* Gd2ScInO (space group No. 123): PBEsol (remark: not the ground state; without LO-TO splitting) ω_max(Γ) 406 cm^-1
* RuPd (space group No. 164): PBEsol near-Fermi-level density of states (DOS, window half-width ≈ 0.2 eV) 1.159 states/eV per atom, average band velocity magnitude at E_F 3.722 10⁵ m/s, Drude ħω_p (rms average over x, y and z) 6.563 eV, in-plane Drude plasma frequency 6.943 eV, unscreened plasma frequency along c 5.728 eV, directionally averaged resistivity–mean free path product 5.925 10⁻¹⁶ Ω m²